HSE run on Cl on an outer S site in free-standing monolayer TiS3 (remark: not checked against measurements) finished: neutral formation energy from Cl2 gas and α-S = 0.41 eV
r²SCAN run on rearranged amorphous Si3N4 with F and NH, one impact of a neutral 50 eV Ar atom, 0° incidence, aimed 0.1 Å from the midpoint of the widest opening between the uppermost atoms, line of flight 0.24 Å from a H atom lying 1.7 Å beneath the top and 0.37 Å from a N atom lying 2.5 Å beneath the top, T_slab = 0 K, at the force maximum on the projectile (remark: not checked against measurements; one trajectory, not a mean; a learned potential made the glass) finished: potential energy change ΔE_pot from the resting slab and far-off projectile = 12.56 eV
PBE0-D3(BJ) on r2SCAN+rVV10 geometries run on SiN:H (Si-rich, amorphous, H content 13 at.%, model Si52N56H16), one H2 molecule, most stable location in one simulation box, center-to-nearest-atom distance in undisturbed glass: 2.09 Å, shortest H···H contact: 2.10 Å (remark: not checked against measurements; the glass is a bond-switching model) finished: dissolution energy (referenced to the free gas, negative if favorable) = -0.05 eV
r2SCAN molecular dynamics run on bare C54-TiSi2(001), recoil ejection of Si from the surface, kick along the outward normal to the Si atom, which has 4 Si-Ti and 3 Si-Si bonds to the surface and is outermost, 1.57 nm² cell at 0 K, one trajectory after a recoil of 5.949 eV finished: force on Si at 8.43 fs (positive back toward the surface) = 1.26 eV/Å, force on Si at 17.45 fs (positive back toward the surface) = 1.37 eV/Å, force on Si at 25.5 fs (positive back toward the surface) = 1.72 eV/Å, force on Si at 36.18 fs (positive back toward the surface) = 2.23 eV/Å, force on Si at 48.9 fs (positive back toward the surface) = 1.75 eV/Å, force on Si at 64.62 fs (positive back toward the surface) = 1.14 eV/Å
optB88-vdW//rev-vdW-DF2 run on the reaction CH3C(CH2)OH* → CH3C(CH)OH* + H* on Ir(100) (remark: the same calculation in rev-vdW-DF2 missed its lab check) finished: transition-state energy relative to the adsorbed reactant = 0.41 eV, E_TS − E(gas-phase reactant) = -1.38 eV
ωB97X-D3(BJ) run on intermediate of the gas-phase ligand exchange Ir(cod)Cp + AlCl3 → Ir(cod)Cl + AlCpCl2, singlet, with both the old and the new bonds; cod: 1,5-cyclooctadiene finished: Al-C bond distance (bond that forms during the reaction) = 2.03 Å, Mayer bond order of the Al–C bond formed in the reaction = 0.93
harmonic transition-state theory on RPBE//rev-vdW-DF2 run on elementary step SiH3Cl* → SiH3* + Cl* on NiSi2(111) (Si termination) with PF3 pre-adsorbed at 1.7 per nm², surface cell area 1.15 nm² (remark: only an estimate, as no saddle converged; the reactant is unbound in this method, so this means little) finished: log10(k_1/s⁻¹), forward step, T = 200 °C = 4.5, log10(k_1/s⁻¹), forward step, T = 300 °C = 5.7, log10(k_1/s⁻¹), forward step, T = 400 °C = 6.5
HISS run on interstitial O near the interface of amorphous HfO2 on amorphous In2O3, 1.0 Å into the amorphous In2O3 from interface 1, bonded to 1 Hf + 2 In at charge +2, bonded to 2 Hf + 2 In at charge -2 (remark: one site in one model; the glass itself may hold the carrier; the defect moves or rebonds away from this site; not converged with the cell's size; its depth differs with its charge; the same calculation in HSE06 missed its lab check) finished: thermodynamic charge-state transition energy (0/-2) measured from the valence band top of amorphous In2O3 = 2.25 eV
r2SCAN on HSE06 geometries run on diamond-cubic germanium in Fd-3m, complex of a substitutional P dopant and a substitutional Bi dopant, at the measured lattice, charge +1, spin 1/2, about Cs symmetry, nucleus: Ge with 4 Ge at 2.44 to 2.45 Å, 10.46 Å from the atom with the most spin, mean of 2 alike (remark: this charge is never the stable one) finished: N↑ − N↓ in the atom's Voronoi cell = 0.012 electrons
harmonic transition-state theory on optB88-vdW//rev-vdW-DF2 run on reaction Ru(CH2CHCH2)2(cod)* → Ru(CH2CHCH2)2* + cod* on Ru(0001) precovered with 7.5 CO per nm², 1.59 nm² cell, cod: 1,5-cyclooctadiene (remark: the same calculation in rev-vdW-DF2 missed its lab check on clean surfaces' barriers; only an estimate, as no saddle converged; may be too fast, as any rise to the separated fragments isn't counted) finished: log10(k_1/s⁻¹), forward step, T = 200 °C = -11.6, log10(k_1/s⁻¹), forward step, T = 300 °C = -7.1, log10(k_1/s⁻¹), forward step, T = 400 °C = -3.9, log10(s_r) at 300 °C, with s_r the reactive sticking coefficient without blocking by the layer = -9.6
r2SCAN on r2SCAN+rVV10 geometries run on hydroxylated monoclinic ZrO2(-111), with 4.5 bridging OH per nm², intact adsorbed SiH4, coverage 0.75 per nm² (remark: a bond of the surface opens) finished: vacuum-level shift upon adsorption (vs. the adsorbate-free surface) = 0.39 eV
LDA run on layered hexagonal phase of ZnO with yttrium on 12.5% of the cation sites and a compensating cation-vacancy concentration of 6.25% of those sites, constrained to stay flat, zero stress, one Zn39Y6O48 special quasirandom structure (SQS) (remark: not checked against measurements) finished: a-axis lattice constant = 3.413 Å, c lattice parameter = 4.420 Å
r2SCAN+rVV10 run on amorphous phase of TiSi2O6, one He atom, at rest in the lowest-energy site of one cell, centered 2.87 Å from the nearest atom of the pristine glass, shortest contact He–O 3.11 Å (remark: a learned potential made the glass; bonds of the glass change; counted from a lower form of the glass) finished: Bader charge on He = -0.01 e, largest shift in position of a host atom = 0.57 Å, glass strain energy = 0.00 eV
GGA-PBEsol run on Si(100)-(2×1):H,NH2 (one of each per dimer, NH2 at the same end of every dimer in a row), band of the antisymmetric deformation of CH3 bonded to C (mixed with the antisymmetric deformation of CH3 bonded to N; scissor of CH2 bonded to C and N; 7 modes per cell) at the reacting site after the step N-H* + Hf(NEtMe)4 → N-Hf(NEtMe)3* + HNEtMe, cell area 1.2 nm² (remark: the product may have lower forms) finished: intensity-weighted average harmonic wavenumber = 1418 cm-1
harmonic transition-state theory on optB88-vdW//rev-vdW-DF2 run on COH* → OH* + C* on θ-CuAl2(101) (Al/Cu termination) (remark: the same calculation in rev-vdW-DF2 missed its lab check on barriers; the surface itself rearranges; a lower minimum than the products' lies just after the saddle) finished: 300 °C reverse rate constant per site at unit coverages, log10(k/s⁻¹) = -1.9
PBEsol on r2SCAN+rVV10 geometries run on a shorted capacitor of polar (Pca21) Hf0.5Zr0.5O2 (001) between Mo(110) electrodes, 8 cation planes thick, ordered alloy, bcc Mo strained to fit the film, abrupt single-domain model, polarization counted from cubic fluorite, with Pt in place of the metal of the electrode's first plane at its top interface, polarized away from the top interface (remark: the same calculation in HSE06 missed its lab check; an electrode reconstructed) finished: Φ_n (P pointing away from the interface) = 1.93 eV, φ_Bn at the interface where P points from the film into the electrode = 1.25 eV, E_F − E_V at the interface that the polarisation points away from = 2.07 eV, p-type SBH (polarization into the interface) = 2.75 eV